DFT results

gaseous NsBu2, name: di-sec-butylaminyl radical by CCSD(T)//ωB97X-D3(BJ) (remark: not checked against measurements) -> adiabatic ionization energy (the cation is rearranged) 4.59 eV, vertical electron affinity 0.61 eV, anion vertical detachment energy 1.01 eV
amorphous multicomponent oxide with In, Ga and Zn cations in a mole ratio of 2:1:1, O atom (neighbours Zn at 2.03 Å (which has 3 O), Zn at 2.04 Å (4 O), In at 2.19 Å (5 O), In at 2.23 Å (6 O); 2.52 Å from the defect) at interstitial H (charge -1; as H on metal; nearest metals Zn at 1.7 Å, In at 2.0 Å, Ga at 2.7 Å, In at 3.2 Å and In at 3.3 Å) by LAK on r²SCAN geometries (remark: such values missed their lab check; a learned potential made the glass; usually not the lowest form at this charge) -> quadrupole coupling C_Q of ¹⁷O 1.69 MHz, field-gradient asymmetry η 0.57
Ca-Si co-doped wurtzite AlN with 16.7% Ca and 16.7% Si on the cation sites, film orientation (0001), +3% biaxial strain, Al32Ca8Si8N48 simulation cell, one quasi-random structure by DFT (PBEsol) (remark: the same calculation in r2SCAN+rVV10 missed its lab check) -> optical permittivity perpendicular to c 4.99, optical permittivity along c 5.07
monoclinic P21/c Hf0.5Zr0.5O2 with 6.25% cation-site Eu doping and 1.56% of O sites vacant for charge compensation, cell and ions relaxed to zero stress, single Hf15Zr15Eu2O63 SQS cell by DFT-LDA (remark: not checked against measurements) -> shortest edge of the pseudocubic cell 5.095 Å, middle edge of the pseudocubic cell 5.181 Å, longest edge of the pseudocubic cell 5.248 Å
TiN (Fm-3m), B step (close-packed, with a triangular microfacet) on the N-ended (111) surface, unreconstructed, one layer high, from the vicinal (553) surface with terraces 11.2 Å wide, second lowest-energy edge termination in PBEsol at midway chemical potentials, whose least coordinated atom is N with 2 neighbours, with 0.33 more N atoms per period than the crystal and its terraces would have by LDA on rescaled PBEsol geometries (remark: such dipoles came out smaller than the few measured ones) -> step dipole moment per period (positive if it lowers the work function) -0.134 D
tetragonal rutile SnO2, point defect As_Sn, defects of charge +1 at 1 × 10²⁰ cm⁻³, no scattering by free electrons or holes by PBEsol (partly with r²SCAN force constants) + T-matrix and Boltzmann transport (remark: the same calculation in r2SCAN missed its lab check on dopants that give free carriers; the defect's scattering is probably a little low) -> lattice thermal conductivity at 300 K (perpendicular to c) 28.7 W/(m K), lattice thermal conductivity at 300 K (along c) 41.6 W/(m K)
diamond (C), point defect B_i, lowest-energy state along the hop path by r2SCAN meta-GGA (remark: this method missed its lab check) -> relaxation volume (charge -1, Fermi level at the valence band top) 12.7 Å³, relaxation volume (charge -1, Fermi level at the conduction band bottom) 11.9 Å³
titanium-doped HfO2 in the polar Pca2_1 phase, Ti on 25% of cation sites, cell and ions relaxed to zero stress, single Hf24Ti8O64 SQS cell by DFT-LDA (remark: not checked against measurements) -> mean optical permittivity 5.83
H⁻ formation from gaseous SO(OH)2 by electron-induced ion-pair dissociation, leaving SO2(OH)⁺, parent molecule: sulfurous acid by PBE0-D3(BJ)//ωB97X-D3(BJ) (remark: not checked against measurements) -> thermochemical threshold energy at 0 K 12.60 eV
Gd,Sc-codoped polar orthorhombic (Pca2_1) ZrO2 with Gd on 6.25% and Sc on 6.25% of the cation sites and compensating vacancies on 3.12% of the O sites, cell and ions relaxed to zero stress, single Zr28Gd2Sc2O62 SQS cell by r²SCAN+rVV10 (remark: not checked against measurements; a more distorted form of the stress-free polar phase is lower) -> lattice constant a 5.269 Å, lattice constant b 5.078 Å, lattice constant c 5.127 Å
Pca2_1 Hf0.5Zr0.5O2 (101) slab in vacuum (8 cation layers), polar c axis, alternating Hf/Zr planes, F⁻ and H⁺ added to the positive and negative faces respectively, 1 of each per 37 Å² surface cell by one-shot HSE06 on r²SCAN+rVV10 orbitals and geometries (remark: not checked against measurements) -> surface energy (mean of both faces, relative to the crystal and free HF at 0 K) 1.09 J/m², energy relative to the bulk monoclinic (P21/c) phase and free HF at 0 K 378.7 meV per cation, energy of the crystal that it was cut from relative to the bulk monoclinic (P21/c) phase 66.1 meV per cation, energy change from the bare film (per pair of charges put on the faces, taking up HF, negative if favorable) -3.283 eV
gaseous MoO2Cl2(AsH3), name: (arsine)dichlorodioxomolybdenum by binary-encounter-Bethe (BEB) theory on Hartree-Fock orbitals with an ωB97M-V threshold (remark: not checked against measurements; Hartree-Fock's electronic state may differ from DFT's) -> peak total electron-impact ionization cross section 16.1 Å², electron energy at the peak of the ionization cross section 78 eV
a Si dangling bond (backed by two Si and one O) near the interface of Al-doped HfO2/SiO2 on Si(001), 0.5 Å into the Si from interface 1, the upper (001) face of Si against SiO2, total charge 0, reaction: Si• + H2 → Si-H + H by HSE06 + transition-state theory with a kT/h prefactor (remark: one path at one site in one model; this method missed its lab check) -> log10 of the zero-point-corrected forward rate per second (at 125 °C) 2.8, log10 of the zero-point-corrected forward rate per second (at 400 °C) 7.1
the reaction Ta(CH3)2(NH2)Cl2* → Ta(CH3)(NH2)Cl2* + CH3* on N-terminated ε-TaN(10-11) by rev-vdW-DF2 -> Ta-C distance in the transition state (breaking bond) 3.01 Å, magnitude of the transition state's imaginary frequency (rigid slab) 74 cm-1, net Bader charge on the adsorbate in the transition state -0.69 e, zero-point correction to the forward barrier -0.05 eV
wurtzite GaN, H_i–v_Ga center, spin-1/2 center with charge -1 and roughly C1 symmetry by r²SCAN on HSE06 geometries -> net spin on all the Ga atoms -0.02 electrons, net spin on all the H atoms 0.00 electrons, net spin on all the N atoms 1.01 electrons
wurtzite ZnO, v_Zn–Si_Zn center, charge +1, spin 1/2, about C1 symmetry, nucleus: O with 3 Zn at 2.00 to 2.01 Å, with the most spin by DD-PBE0 on HSE06 geometries -> isotropic ¹⁷O hyperfine coupling a -52.8 MHz, axial ¹⁷O hyperfine coupling b (A∥ = a + 2b) -125 MHz, quadrupole coupling eQVzz/h of ¹⁷O -13.1 MHz, net spin on the atom (in its Voronoi cell) 0.854 electrons
InGaZnO4 (amorphous, low density, 4.75 g/cm³), Ga atom (bonded to 4 O; 3.86 Å from the defect) at interstitial H (charge -1; as a hydroxyl; nearest metals Ga at 2.4 Å, Ga at 2.5 Å, Zn at 2.5 Å, Zn at 3.2 Å and In at 3.4 Å) by r2SCAN meta-GGA (remark: such values missed their lab check; a learned potential made the glass; metals trap two of the electrons, and in HSE06 such forms are almost never as stable as charge +1; includes a lasting rearrangement of the glass) -> quadrupole coupling C_Q of ⁷¹Ga 26.8 MHz, field-gradient asymmetry η 0.79
the gas-phase reaction SiCl3CH2CHCH2 → CH2CHCH2 + SiCl3 by r²SCAN-D4//PBE0-D3(BJ) (remark: not checked against measurements) -> reaction enthalpy at 298 K 282.4 kJ/mol
B-doped 4H-SiC (P6₃mc, 1.56% of C sites substituted, 7.6×10²⁰ cm⁻³), ordered neutral k-site dopants, 4 Si neighbors, undoped-host lattice (r2SCAN), site sym. 3m, w/o SOC by TASK on r²SCAN geometries (remark: not checked against measurements; another form is close in energy, and other methods may prefer it; its carriers are neither clearly free nor bound) -> shift of the conduction band edge on doping (aligned at the host's cores) 0.049 eV, spectral weight kept by the conduction band edge 99 %, share of the conduction band edge on B 0.6 %, spin splitting of the conduction band edge (minority minus majority) 0.003 eV
polar orthorhombic (Pca21) HfO2 with Mg on 6.25% of the cation sites and compensating vacancies on 3.12% of the O sites, stress-free, one quasi-random Hf30Mg2O62 cell by r2SCAN meta-GGA (remark: not checked against measurements) -> mean optical permittivity 4.57
CF3 adsorbed on the α-cristobalite SiO2 (101) surface with 2.4 OSiMe3 nm⁻² and 2.4 OH nm⁻², molecular adsorption, coverage 0.61 nm⁻² by HSE06-D3//r²SCAN+rVV10 (remark: not checked against measurements; one of several forms of this termination; at best metastable, as a reacted form is lower in r2SCAN+rVV10) -> adsorption energy (negative if bound) -0.18 eV
neutral Sr atom interacting with a neutral Tl atom in vacuum, most stable electronic state found by scalar-relativistic r²SCAN -> highest occupied orbital energy (0.8 Å apart) -3.14 eV, highest occupied orbital energy (0.9 Å apart) -3.05 eV, highest occupied orbital energy (1 Å apart) -3.04 eV, highest occupied orbital energy (1.1 Å apart) -3.02 eV, highest occupied orbital energy (1.2 Å apart) -2.97 eV, highest occupied orbital energy (1.3 Å apart) -2.88 eV
amorphous In-Ga-Zn oxide (In:Ga:Zn = 5:1:6), O atom (bonded to 1 In, 1 Ga and 2 Zn; 2.82 Å from the defect) at an O vacancy (charge 0; the missing O was bonded to 1 In, 1 Ga and 1 Zn; nearest metals Zn at 1.5 Å, Ga at 1.7 Å, In at 2.7 Å, Zn at 3.2 Å and Zn at 3.4 Å) by r2SCAN meta-GGA (remark: such values missed their lab check; a learned potential made the glass; it may ionize in a larger cell) -> quadrupole coupling C_Q of ¹⁷O 2.48 MHz, field-gradient asymmetry η 0.39
YAl3N4 (Cm), point defect Ru_i, ordered alloy by r²SCAN with HSE06 band edges (remark: a lower state may be missing; less sure for a partly filled d or f shell; an unsure finite-size correction; the host's gap may be too narrow; the guest may have taken a host atom's site) -> transition level above valence band (+4/+2) 1.11 eV, transition level below conduction band (+4/+2) 2.60 eV
bare Co(0001) vs. a-SiO2 (4.1 OH/nm²), initial uptake of MoCl5 after the inhibitor acetylacetone (enol) (100 Pa; a full layer wherever it stays), precursor supplied at 10 Pa by transition-state theory on r²SCAN+rVV10 (no better than guessing on published processes) (remark: this method missed its lab check on sticking probabilities; first steps on ideal surfaces, not a film's selectivity; one patch of a glass that a learned potential made; the limits are for a further step that takes 1 s or no time; the slab has a lower form; this approach missed its lab check on selectivity; uptake on Co(0001) is rough; uptake on SiO2 may be too low) -> lower limit of log10 of the uptake rate on Co(0001) over that on SiO2 (400 °C) -3.2, lower limit of log10 of the uptake rate on Co(0001) over that on SiO2 (550 °C) -5.1, upper limit of log10 of the uptake rate on Co(0001) over that on SiO2 (400 °C) 1.8, upper limit of log10 of the uptake rate on Co(0001) over that on SiO2 (550 °C) 2.2
conversion of H2O2 and Ge(OH)(GeH3)3 to H2O and Ge(OOH)(GeH3)3 in an aqueous medium, un-ionized molecules at 1 M in pure water, without explicit solvation by ωB97M-V/SMD//B3LYP-D4 (remark: checked against only a few measurements) -> Gibbs energy of reaction at 25 °C 1.9 kJ/mol, electronic energy of reaction -10.2 kJ/mol
amorphous Si3N4 with 4.3×10¹⁴ cm⁻² NH2 and 4.3×10¹⁴ cm⁻² NH, bis(ethylbenzene)molybdenum adsorbed on a full inhibitor layer of acetylacetone (enol) (bound by Hacac + NH2* → C5H7O2* + NH3; 3.4 per nm²), less one molecule per cell,, surface cell area 1.16 nm² by transition-state theory on optB88-vdW//r²SCAN+rVV10 (remark: not checked against measurements; crowded by its periodic images; one patch of a glass that a learned potential made; the slab has a lower form; with estimated vibrations) -> Arrhenius activation energy of molecular desorption (250 °C) 1.16 eV, log10 of the rate constant of molecular desorption in s⁻¹ (150 °C) 4.5, log10 of the rate constant of molecular desorption in s⁻¹ (250 °C) 7.2, log10 of the rate constant of molecular desorption in s⁻¹ (350 °C) 9.0
the reaction chain-C6* → 2 CCC* on Al-terminated Al3Ti(110), chain-C6: a chain of bare carbon atoms by rev-vdW-DF2 (remark: the surface itself rearranges) -> C-C distance in the transition state (breaking bond) 1.97 Å, magnitude of the transition state's imaginary frequency (rigid slab) 353 cm-1, net Bader charge on the adsorbate in the transition state -5.49 e, zero-point correction to the forward barrier -0.02 eV
sinoite (Si2ON2), point defect Er_Si by r²SCAN with HSE06 band edges + a polaron self-interaction correction (remark: the host's gap may be too narrow; the carriers probably lie mostly on the host's atoms; this method missed its lab check; 4f levels left out) -> transition level above valence band (0/-1) 1.52 eV, transition level below conduction band (0/-1) 5.09 eV
Si (Fd-3m) doped with 1.56 at.% substitutional Te (7.7×10²⁰ cm⁻³), non-SOC calculation, ordered array of neutral impurities, host at its undoped r2SCAN lattice constants by r2SCAN meta-GGA (remark: not checked against measurements) -> shift of the valence band edge on doping (aligned at the host's cores) -0.090 eV, spectral weight kept by the valence band edge 98 %, share of the valence band edge on Te 2.8 %, shift of the conduction band edge on doping (aligned at the host's cores) -0.172 eV, spectral weight kept by the conduction band edge 83 %, share of the conduction band edge on Te 9.1 %
decomposition of adsorbed SiIN(C(CH3)(NCH3))(CH3) to adsorbed N,N'-dimethylacetamidinate and adsorbed SiI over the Ni/Si-terminated (111) surface of NiSi, Me-amd: N,N'-dimethylacetamidinate by optB88-vdW//rev-vdW-DF2 (remark: the same calculation in rev-vdW-DF2 missed its lab check; the surface itself rearranges; a lower path, on which other bonds change too, may exist) -> activation barrier from the adsorbed reactant 0.48 eV
nitrided SiO2 on Si(001), regular Si-Si bond with added 2 H (charge 0; 1.3 Å into the Si from the interface; nearest its centre are Si at 1.2 Å, H at 1.3 Å and O at 2.0 Å) in a stack by PBEsol on HSE06 geometries (remark: atoms' shifts narrowly missed their lab check; one small model of the interface) -> initial-state Si 2p binding-energy shift caused by the defect (one atom 1.2 Å from the defect's centre) -0.10 eV, initial-state O 1s binding-energy shift caused by the defect (one atom 2.0 Å from the defect's centre) 0.02 eV, initial-state Si 2p binding-energy shift caused by the defect (one atom 2.4 Å from the defect's centre, the lower in value of 2 sorts there) -0.01 eV, initial-state Si 2p binding-energy shift caused by the defect (one atom 2.4 Å from the defect's centre, the higher in value of 2 sorts there) 0.07 eV, initial-state Si 2p binding-energy shift caused by the defect (one atom 2.7 Å from the defect's centre) -0.26 eV, initial-state O 1s binding-energy shift caused by the defect (one atom 3.1 Å from the defect's centre) 0.03 eV